DFT results

Formula  Space group  System  Method  Remark  Result
rock-salt magnesium monoxide  -  Cu_Mg center, charge -1, atom: Mg with 6 O at 2.00 to 2.11 Å, 4.2 Å from the defect  r²SCAN  -  net Bader charge on Mg in the ground state 1.67 e; shift in the QTAIM atomic charge of Mg from its value in the defect-free crystal 0.00 e
single Mg impurity atom in H-free SiOC glass with 9% C  -  charge 0, mean over cells  r²SCAN  the glass is a bond-switching model; charge or spin leaves the guest in some cells  Bader net charge qB of Mg at the top of the migration barrier 1.35 e; total magnetisation at the diffusion saddle point 0.0 μ_B; Mg nearest-neighbor distance at the top of the migration barrier 2.29 Å; strain energy of the glass at the transition state of migration 5.19 eV
added Mg atom in a-Ni₅₀Zr₅₀  -  relaxed from the largest voids, mean over sites  r²SCAN  a learned potential made the glass  net Bader charge on Mg in the relaxed resting position 1.47 e; atoms-in-molecules (AIM) volume of Mg at its stable site 6.2 Å³; local magnetic moment of Mg in the relaxed position 0 μ_B; separation of the magnesium atom from its closest neighbor in the relaxed state 2.55 Å
alpha-aluminum(III) oxide  -  (La_Al + Mg_Al) complex, charge -1, atom: Mg with 6 O at 1.91 to 2.14 Å, part of the defect  r²SCAN  -  net Bader charge on Mg in the ground state 1.66 e
tetragonal strontium titanium trioxide  I4/mcm  (Mg_Ti + Nb_Ti) complex, charge -1, atom: Mg with 6 O at 2.01 to 2.03 Å, part of the defect  r²SCAN  -  net Bader charge on Mg in the ground state 1.67 e
zinc-blende gallium monophosphide  -  (Mg_Ga + Te_P) complex, charge 0, atom: Mg with 3 P at 2.43 Å and 1 Te at 2.72 Å, part of the defect  r²SCAN  -  net Bader charge on Mg in the ground state 1.54 e